Computed values

## monoclinic Mn2 O7 Ta2 in C2/m, No. 12, (110) slab, t_film = 10.5 Å
HSE12s results
remark: not the ground state
electron affinity: 2.97 eV

## Tl2PdHgCl6 in C2/m, (010) surface, 10.2 Å film
HSE results
electron affinity: 4.28 eV

## AuGaS2 in Cc, (010) surface, 4.2 Å film
HISS results
electron affinity: 3.50 eV

## tetragonal Ca1 Cl4 Cs1 Rb1 in I4mm, No. 107, (100) slab, t_film = 13.3 Å
GGA-PBEsol results
electron affinity: 1.37 eV